- Si(100)-(2×1) with the dangling bond of each dimer atom saturated by H, band of the antisymmetric C-H stretch of CH2 bonded to C and N (one mode per cell) at the reacting site after the step Si-H* + Hf(NEtMe)4 → Si-Hf(NEtMe)3* + HNEtMe, lateral cell size 1.2 nm²: PBEsol (remark: the product may have lower forms) average bond length for the stretching mode 1.115 angstrom
- NH2/NH-terminated β-Si3N4(0001) (6.0 NH2 nm⁻², 6.0 NH nm⁻²), band of the Si-Cl stretch of Cl bonded to Si (mixed with the torsion of NH2 bonded to Si; skeletal bend at Si bonded to two C, Cl and N; one mode per cell) at the reacting site after the step N-H* + SiMe3Cl → N-SiMe2Cl* + CH4, lateral cell size 1.5 nm²: r2SCAN+rVV10 (remark: the product may have lower forms) average bond length for the stretching mode 2.104 angstrom, longitudinal Cartesian force constant between the bonded atoms 10.1 eV/Å²
- amorphous SiO2 with 4.1 OH per nm², band of the Si-H stretch of SiH bonded to two Cl and O (one mode per cell) at the reacting site before the step O-SiHCl2* + H2O → O-SiHCl(OH)* + HCl (earlier: SiHCl3 binds at O-H and loses Cl as HCl), 1.5 nm² cell: r2SCAN+rVV10 (remark: one small patch, and a learned potential made the glass) average bond length for the stretching mode 1.462 angstrom, longitudinal Cartesian force constant between the bonded atoms 18.8 eV/Å²
- AlN(0001) surface with 75% of the surface Al sites terminated by OH and 25% by H2O, band of the O-H stretch of weakly hydrogen-bonded OH bonded to Al (the lower in wavenumber of 2 such; 5 modes per cell), lateral cell size 1.0 nm²: r2SCAN+rVV10 (remark: the slab has an unscreened polarization field) average bond length for the stretching mode 0.967 angstrom, H···O hydrogen bond distance 2.33 angstrom
- bare GaAs(110), band of the Ga-Cl stretch of Cl bonded to Ga (one mode per cell) at the reacting site after the step HfCl4 → HfCl3* + Cl*, lateral cell size 1.4 nm²: r2SCAN+rVV10 (remark: the product may have lower forms) average bond length for the stretching mode 2.194 angstrom, longitudinal Cartesian force constant between the bonded atoms 10.2 eV/Å²
- clean Si0.25Ge0.75(001)-2×1, band of the antisymmetric Ge-H stretch of GeH3 bonded to Si (one mode per cell) at the reacting site after the step GeH4(g) → GeH3* + H* (at the two atoms of one dimer (bare Si and bare Si)), lateral cell size 2.5 nm²: rev-vdW-DF2 (remark: the product may have lower forms) average bond length for the stretching mode 1.542 angstrom
- OH-covered monoclinic HfO2(-111) (2.3 terminal OH nm⁻², 2.3 bridging OH nm⁻²), band of the O-H stretch of hydrogen-bonded OH bonded to two Hf (the 3rd highest in wavenumber of 3 such; one mode per cell) at the reacting site after the step (O)2HfCl2* + H2O → (O)2HfCl(OH)* + HCl (earlier: HfCl4 binds at O-H and loses Cl as HCl, then the grafted group loses Cl as HCl to another O-H), lateral cell size 1.3 nm²: PBEsol (remark: the product may have lower forms) average bond length for the stretching mode 1.032 angstrom
- hydroxylated α-Al2O3(0001) with a bridging OH density of 15.3 nm⁻², band of the O-H stretch of OH bonded to two Al (the higher in wavenumber of 2 such; 3 modes per cell) at the reacting site before the step O-H* + SiMe3Cl → O-SiMe3* + HCl, lateral cell size 1.4 nm²: HSE06-D3(BJ) average bond length for the stretching mode 0.953 angstrom